hexagonal La2O2S [P-3m1]
functional: G₀W₀@r2SCAN
least direct gap by G0W0 from r2SCAN: 5.40 eV
excess of the least direct gap over the band gap by G0W0 from r2SCAN: 0.72 eV